Calculated properties

crystal  case  functional  remark  result
180° ferroelectric domain wall on (110) in tetragonal PbTiO3  at -2% biaxial strain perpendicular to the polar axis  r2SCAN+rVV10  -  ⟨d(Pb)⟩ in the domain interior 2.622 Å; ⟨d(Ti)⟩ in the domain interior 1.914 Å; mean Pb bond length at the domain wall 2.662 Å; mean Ti bond length at the domain wall 1.911 Å; avg. Pb bond length, DW migration TS 2.731 Å; avg. Ti bond length, DW migration TS 1.950 Å
4H-structured PbZrO3  stress-free, space group Cc  r2SCAN+rVV10  not checked against measurements; the 4H hexagonal cell's phonons weren't tested  mean Pb–X distance (X = bonded atom) 2.388 Å; effective coordination number (ECoN) of Pb 3.6; mean Zr–X distance (X = bonded atom) 2.084 Å; effective coordination number (ECoN) of Zr 5.5